Simulation summary

C at the Σ13 (431)[-111] symmetric tilt grain boundary in bcc Mo, one solute atom per 1.01 nm² by DFT (r2SCAN) (remark: only its sign was checked against measurements) → Rice-Wang change in cleavage work per impurity atom (negative when embrittling), impurity left in place on cleavage 0.24 eV, areal change in separation energy caused by the solute, with no solute rearrangement to other sites on the fracture surface 0.04 J m⁻²